DFT results

Q: What does SevenNet-l3i5 (machine-learned potential) give for Mo1 Nb1 V1 (No. 156)?
A: The V/N is 15.7 Å^3/atom.